Computed values

When Cd substituting for Al (site 2 of 5) in GaAl5N5P in P3m1 (1 in 15) is calculated with GGA-PBE, the density of states within about 0.4 eV of the Fermi level is 0.029 states/eV per atom.

We ran GGA-PBEsol on GaAlNP in Pmn2$_{1}$ and found that its calculated band gap is 0.00 eV.

We ran GLLB-SC on ordered Mg$_{0.5}$Zn$_{0.5}$Te in P$\bar{4}$m2 and found that its hole mass (harmonic mean over directions) is 0.339 m_e.

We ran PET-MAD-S 1.6 (machine-learned potential) on TiNbSi$_{4}$ (titanium niobium silicide) in Pmma and found that its energy of formation is -0.51 eV per atom.

We ran SevenNet-0 (machine-learned potential) on a neutral Sn-on-Si antisite (site 4 of 4) in SnSi4C5 in P3m1 (30-atom cell, from the pure elements) and found that its defect formation energy is 2.46 eV.

When ordered Sc$_{0.75}$Al$_{0.25}$N in Pmmm (under +0.75% of biaxial strain in the (100) plane ({110} on the underlying cubic axes)) is calculated with HSE, the calculated widest gap near the Fermi level is 1.362 eV and the calculated gap between filled and empty levels is 1.362 eV.

When PdIr in R-3m is calculated with PET-MAD-S 1.6 (machine-learned potential), the volume is 14.5 Å³ per atom.

We ran DFT-LDA on the (010) surface of CdZn$_{2}$SSe$_{2}$ in Cm (8.1 Å film) (remark: doubtful: it includes the strain energy of another functional's geometry) and found that its surface energy is 0.55 J/m².